Computed values

According to r²SCAN, monoclinic PdAg6Au2 (space group C2/m, no. 12) has a resistivity times mean free path along worst axis of 11.2 ×10⁻¹⁶ Ω m².
According to r²SCAN, monoclinic Ag2AuAl (space group C2/m, no. 12) has a mean Bader basin volume (Ag) of 17.4 Å³, a mean Bader basin volume (Au) of 22.6 Å³ and a mean Bader basin volume (Al) of 8.9 Å³.
At the r²SCAN level, NiAs-type IrSn (space group P6_3/mmc, no. 194) shows a states at the Fermi level of 0.37 per eV per atom.
At the r²SCAN level, orthorhombic Ta6Mo5Ir (space group Immm, no. 71) (remark: metallic, and in good metals electrons carry most of the heat) shows a bulk over shear modulus of 2.27, a longitudinal sound speed of 5.20 km/s, a transverse sound speed of 2.74 km/s, a mean sound speed of 3.06 km/s, a Debye temperature of 358 K and a minimum lattice thermal conductivity of 0.92 W/(m K).
According to r2SCAN+U, CoMnO3 (space group R-3) has a bulk over shear modulus of 2.24, a longitudinal sound speed of 7.46 km/s, a transverse sound speed of 3.95 km/s, a mean sound speed of 4.41 km/s, a Debye temperature of 616 K and a minimum lattice thermal conductivity of 1.9 W/(m K).
According to r²SCAN, Ca2Ir2ZnIn3 (space group Cm) has a nearest neighbours (Ir–Zn) of 2.63 Å, a nearest neighbours (Ir–In) of 2.71 Å and a nearest neighbours (Ca–Ir) of 2.92 Å.
At the r²SCAN level, orthorhombic Ba5Eu (space group Cmmm, no. 65) shows a field gradient Vzz (Eu) of 2.41 ×10²¹ V/m², a field gradient's asymmetry (Eu) of 0.31, a quadrupole coupling size (Eu) of 52.7 MHz and a highest NQR line (Eu) of 15.5 MHz.
According to r²SCAN, Tl2HgF4 (space group Cmmm) has a nearest neighbours (Hg–F) of 2.25 Å and a nearest neighbours (Tl–F) of 2.73 Å.